DFT results

one Li atom on free-standing monolayer 1H-MoSe2 with two neighbouring empty Se columns by RPBE on r2SCAN+rVV10 geometries (remark: not checked against measurements; assumes that the spin changes freely) → barrier to pass through the sheet from where it lands 1.33 eV
baddeleyite-type HfO2, As substitutional on Hf (AsHf), ground-state configuration in each charge state by hybrid DFT (HSE06) (remark: not checked against measurements) → relaxation volume (charge -1, Fermi level at the valence band top) 6.2 Å³, relaxation volume (charge -1, Fermi level at the conduction band bottom) 6.1 Å³, slope of the formation energy with tensile biaxial strain in the (001) plane (charge -1, Fermi level at the valence band top) -93 meV/%, slope of the formation energy with tensile strain under uniaxial stress along [100] (charge -1, Fermi level at the valence band top) -91 meV/%
Sb occupying a single Si vacancy 2.6 Å below the MnP-type RhSi(011) surface with Si termination, indexed with b < a < c by rev-vdW-DF2 (remark: this method missed its lab check on pure metals) → substitution energy (Sb taken from gaseous SbH3 minus 3/2 H2, Si returned to solid Si) -0.16 eV, segregation energy (from the like site 4.2 Å deep, negative if this site is favored) -0.05 eV
clean (110) surface of molybdenum, reaction [C5H7O2]* + MoCp2H2 → H* + [C5H7O2]MoH(C5H5)2* (MoCp2H2 = bis(cyclopentadienyl)dihydridomolybdenum) at a full inhibitor layer of acetylacetone (enol) (bound by Hacac → C5H7O2* + ½ H2; 3.3 per nm²), cell footprint 1.54 nm², gas pressure set to 10 Pa by transition-state theory on optB88-vdW//r2SCAN+rVV10 (remark: not checked against measurements; from a constrained structure, not a true saddle; its electronic state is in doubt; the final products' energy is unknown; with estimated vibrations) → log10 of the net rate per site in s⁻¹, ignoring competing reactions (150 °C) -68.6, log10 of the net rate per site in s⁻¹, ignoring competing reactions (250 °C) -55.7, log10 of the net rate per site in s⁻¹, ignoring competing reactions (350 °C) -47.0
reduced-density amorphous InGaZnO4 (ρ = 5.53 g cm⁻³), O atom (bonded to 2 In, 1 Ga and 1 Zn; 2.50 Å from the defect) at an O vacancy holding two H (charge +2; as one H on metal and a hydroxyl; the missing O was bonded to 4 In; nearest metals In at 2.3 Å, In at 2.3 Å, In at 2.3 Å, In at 2.6 Å and Ga at 3.6 Å) by LAK on r2SCAN geometries (remark: such values missed their lab check; a learned potential made the glass) → quadrupole coupling C_Q of ¹⁷O 3.02 MHz
HfCl4 adsorbed on bare Ge(100), with buckled dimers (p(2×2)), coverage 0.78 per nm², intact by r2SCAN+rVV10 → shortest bond from adsorbate Hf to surface Ge 2.72 Å, shortest bond from adsorbate Cl to surface Ge 2.52 Å, largest change in Hf-Cl bond length on adsorption 0.175 Å
amorphous SiO2 (1.4 free OH nm⁻²), one impact of a neutral 15 eV Ar atom, incident along the normal, aimed at a point 0.1 Å from the highest Si atom, on a line that passes 1.28 Å from O at the top and 1.96 Å from H 0.1 Å above the top, slab at 0 K, depths below the host's highest atom, negative above it by r2SCAN molecular dynamics (remark: one trajectory, not a mean; a learned potential made the glass) → kinetic energy of the projectile (at 64.3 fs) 2.26 eV, kinetic energy of the projectile (at 82.3 fs) 2.56 eV, kinetic energy of the projectile (at 100.3 fs) 2.56 eV, kinetic energy of the projectile (at 118.3 fs) 2.56 eV
Ru [P6_3/mmc], H adatom on the (0001) surface, unreconstructed, with the A step (close-packed, with a square microfacet), on the vicinal (01-19) surface with terraces 10.5 Å wide on average, between A and B steps in turn, one H per 8.1 Å of step, with H at the step, in an fcc hollow, bonded to 1 Ru of the step's foot and 2 Ru of the terrace by RPBE on rescaled PBEsol geometries (remark: not checked against measurements) → energy relative to its best terrace site 0.05 eV
vacancy-compensated Ca-doped Pca2₁ ZrO2, Ca on 3.12% of cation sites and vacancies on 1.56% of O sites, (001) thin film, in-plane biaxial strain +2%, one Zr31CaO63 quasirandom supercell, homogeneous ferroelectric switching along the polar/spacer layer-exchange path by DFT-PBEsol (remark: the same calculation in r2SCAN+rVV10 missed its lab check; real films switch at far lower fields) → intrinsic coercive field from the path's steepest slope (forward) 23.3 MV/cm, intrinsic coercive field from the path's steepest slope (backward) 15.5 MV/cm
polar dissociation of an isolated WF2(NH2) molecule to WF2⁺ and NH2⁻ by electron impact by CCSD(T)//ωB97X-D3(BJ) (remark: not checked against measurements; a ground state's spin is unsure) → thermochemical threshold energy at 0 K 11.61 eV
rutile MgF2, Ga substitutional on Mg (GaMg) by hybrid DFT (HSE06) (remark: the host's gap may be too narrow; this method missed its lab check) → transition level above valence band (+1/-1) 7.06 eV, transition level below conduction band (+1/-1) 2.41 eV
SiC [P6_3mc], substitutional Sn on the Si site at the (5,3) triple Shockley stacking fault on the (0001) plane, 4H host, Zhdanov sequence running toward the Si-terminated surface, 0 charge state, energy zero at its bulk hexagonal site by PBEsol on rescaled r2SCAN geometries (VASP) (remark: not checked against measurements) → site energy (0.9 Å from the fault's middle towards the anion face, in cubic stacking) 0.040 eV, site energy (1.6 Å from the fault's middle towards the cation face, in hexagonal stacking) -0.002 eV
Cl atom elimination from BCl3 upon gas-phase electron capture to leave the BCl2⁻ anion by r2SCAN-D4//ωB97X-D3(BJ) (remark: not checked against measurements) → thermochemical threshold energy at 0 K 3.85 eV
gas-phase reaction ZnEt2(OH2) → ZnEt2 + H2O by PBE0-D3(BJ) (remark: not checked against measurements) → bond dissociation enthalpy at 298 K 19.6 kJ/mol, reaction entropy at 298 K and 1 bar 135 J/(mol K)
gas-phase oxidative addition IrCp(CO) + NH3 → IrH(NH2)Cp(CO) by CCSD(T)//ωB97X-D3(BJ) (remark: the same calculation in ωB97M-V missed its lab check on transition metals' reaction enthalpies; strong spin-orbit coupling is left out) → reaction enthalpy at 298 K -147.4 kJ/mol
gaseous Nb(NtBu), name: (tert-butylimido)niobium by B2GP-PLYP-D3(BJ)//ωB97X-D3(BJ) (remark: not checked against measurements) → adiabatic ionization energy 6.39 eV
free pair of neutral helium and gold atoms, lowest state found, E(AB) − E(A) − E(B) by scalar-relativistic LDA (remark: not checked against measurements) → interaction energy (0.8 Å apart) 50.79 eV, interaction energy (0.9 Å apart) 30.67 eV, interaction energy (1 Å apart) 18.58 eV, interaction energy (1.1 Å apart) 11.26 eV, interaction energy (1.2 Å apart) 6.830 eV, interaction energy (1.3 Å apart) 4.163 eV
CH3C(CH2)NCHC adsorbed on Ni-terminated δ-Ni2Si(100) (axes b < a < c) by optB88-vdW//rev-vdW-DF2 (remark: the same calculation in rev-vdW-DF2 missed its lab check; the surface itself rearranges) → formation energy (against CH4(g), NH3(g) and H2(g)) 5.51 eV
gas-phase DI channel e⁻ + BiF5 → 2e⁻ + BiF4⁺ + F by ωB97M-V//ωB97X-D3(BJ) (remark: not checked against measurements) → thermochemical threshold energy at 0 K 13.83 eV
hydroxyl-terminated α-Al2O3(0001), 15.3 bridging OH per nm², reaction O-H* + O-Co(C5H5)* → (O)2Co* + CpH (later ligand exchange; following O-H* + CoCp2 → O-Co(C5H5)* + CpH; the grafted Co is bonded to one O and two OH of the surface), 1.37 nm² surface cell by ωB97M-V//r2SCAN+rVV10 (remark: not checked against measurements; its electronic state is in doubt; the initial surface has a lower form; the reference surface isn't in its lowest form; the surface rearranged as it relaxed) → reaction energy (to the separated products) 2.17 eV, reaction energy (to the separated products, at the best site found) 1.57 eV, reaction energy (to the adsorbed products, before desorption) 0.87 eV
clean Si(001)-2×1, strained by +3.0% in its plane, reaction P (second layer) + Si (top layer) → P (top layer) + Si (second layer) (direct exchange between the top two layers; the two bonded atoms swap places directly, with no adatom or vacancy to help), 2.51 nm² cell by HSE06-D3(BJ)//r2SCAN+rVV10 (remark: not checked against measurements; a bare dimer is flat rather than buckled in some state; its electronic state is in doubt; on this stretched face a flat dimer may be lower) → activation barrier 1.34 eV, reverse barrier 2.00 eV
Si-terminated fluorite CoSi2(111) / 3 atomic planes of Ta-terminated rock-salt TaN(111) / Si-terminated fluorite CoSi2(111) junction, written from the bottom layer up, lattice-matched with 9:13:9 surface cells, strains up to 0.4%, close-packed rows misoriented by 14° at the lower interface and 14° at the upper, upper lead in the same crystal orientation as the lower by LAK + Landauer transport (remark: the same calculation in r2SCAN missed its lab check on sharp joins of pure metals; an idealized interface) → specific resistance 3.01 fΩ m², mean electron reflection probability 71.1 %, Landauer conductance per area 0.2361 ×10¹⁵ S/m²
rock-salt SnAs, r2SCAN-relaxed structure by DFT-PBEsol → mean Fermi velocity 14.8 ×10⁵ m/s
NH2/NH-terminated β-Si3N4(0001) (6.0 NH2/nm², 6.0 NH/nm²), etch step (*N)SnF3 + H2O(g) → *NH + SnF3(OH)(g) (H2O breaking the last Sn-N back bond; once the site has reacted with 2 HF; Sn in place of the reacting Si atom; the site also has a dative bond to *NH; the site also has a dative bond to *NH2), 1.50 nm² surface cell by transition-state theory on RPBE//r2SCAN+rVV10 (remark: r2SCAN+rVV10 missed its lab check on barriers; the products lie above the transition state) → log10 of the rate of crossing the barrier in s⁻¹ (from the gas at 1 Torr, per free site, 25 °C) -16.2, log10 of the rate of crossing the barrier in s⁻¹ (from the gas at 1 Torr, per free site, 250 °C) -8.4, log10 of the rate of crossing the barrier in s⁻¹ (from the gas at 1 Torr, per free site, 600 °C) -4.0, log10 of the rate constant of crossing the barrier in s⁻¹ (from the adsorbed state, 25 °C) -8.5